DFT results

With r2SCAN+rVV10, we obtain for monoclinic (P21/c) Hf0.5Zr0.5O2 with Ce on 6.25% of the cation sites (clamped to the polar phase's (001) plane at +2% biaxial strain, in its own lowest orientation, one quasi-random Hf15Zr15Ce2O64 cell) an effective coordination number of cerium of 6.6, a mean interatomic distance from Ce to its bonded neighbors of 2.247 Å, an effective coordination number of hafnium of 6.7, a mean interatomic distance from Hf to its bonded neighbors of 2.128 Å, an effective coordination number of zirconium of 6.7 and a mean interatomic distance from Zr to its bonded neighbors of 2.142 Å. Calculations on Ce-doped tetragonal ZrO2 (P42/nmc) with 6.25% of the cation sites substituted (epitaxially strained to the (001) plane of the polar phase at 0% biaxial strain, in its own lowest-energy orientation, single Zr30Ce2O64 SQS) with r2SCAN+rVV10 yield an effective coordination number of cerium of 7.4, a mean interatomic distance from Ce to its bonded neighbors of 2.294 Å, an effective coordination number of zirconium of 6.4, a mean interatomic distance from Zr to its bonded neighbors of 2.151 Å, an effective coordination number of oxygen of 3.2 and a mean interatomic distance from O to its bonded neighbors of 2.158 Å. With r2SCAN+rVV10, we obtain for monoclinic (P21/c) Hf0.5Zr0.5O2 with La on 12.5% of the cation sites, Ce on 6.25% of the cation sites and compensating vacancies on 3.12% of the O sites (stress-free, one quasi-random Hf13Zr13La4Ce2O62 cell) an effective coordination number of cerium of 6.5, a mean interatomic distance from Ce to its bonded neighbors of 2.273 Å, an effective coordination number of oxygen of 3.2 and a mean interatomic distance from O to its bonded neighbors of 2.156 Å. With r2SCAN+rVV10, we obtain for cerium-doped HfO2, antipolar orthorhombic phase (Pbca), dopant concentration 6.25% of cation sites (epitaxially strained to the (001) plane of the polar phase at -1% biaxial strain, in its own lowest-energy orientation, single Hf30Ce2O64 SQS) an effective coordination number of cerium of 6.8, a mean interatomic distance from Ce to its bonded neighbors of 2.254 Å, an effective coordination number of hafnium of 6.8, a mean interatomic distance from Hf to its bonded neighbors of 2.131 Å, an effective coordination number of oxygen of 3.4 and a mean interatomic distance from O to its bonded neighbors of 2.134 Å. With r2SCAN+rVV10, we obtain for antipolar orthorhombic (Pbca) HfO2 with Ce on 12.5% of the cation sites, with the dopants clustered on neighbouring sites (stress-free, Hf28Ce4O64 cell) an effective coordination number of cerium of 6.8, a mean interatomic distance from Ce to its bonded neighbors of 2.267 Å, an effective coordination number of hafnium of 6.8, a mean interatomic distance from Hf to its bonded neighbors of 2.139 Å, an effective coordination number of oxygen of 3.4 and a mean interatomic distance from O to its bonded neighbors of 2.149 Å. Calculations on antipolar orthorhombic (Pbca) ZrO2 with Ce on 12.5% of the cation sites, with the dopants clustered on neighbouring sites (relaxed lattice, Zr28Ce4O64 simulation cell) with r2SCAN+rVV10 yield an effective coordination number of cerium of 6.8, a mean interatomic distance from Ce to its bonded neighbors of 2.271 Å, an effective coordination number of zirconium of 6.8, a mean interatomic distance from Zr to its bonded neighbors of 2.154 Å, an effective coordination number of oxygen of 3.4 and a mean interatomic distance from O to its bonded neighbors of 2.163 Å. Calculations on Hf0.5Zr0.5O2 (Pca2₁) doped with Ce at 12.5% of the cation sublattice ((111) thin film under 0% biaxial strain, one quasirandom Hf14Zr14Ce4O64 supercell) with r2SCAN+rVV10 yield an effective coordination number of cerium of 6.8, a mean interatomic distance from Ce to its bonded neighbors of 2.271 Å, an effective coordination number of hafnium of 6.8, a mean interatomic distance from Hf to its bonded neighbors of 2.138 Å, an effective coordination number of zirconium of 6.7 and a mean interatomic distance from Zr to its bonded neighbors of 2.149 Å.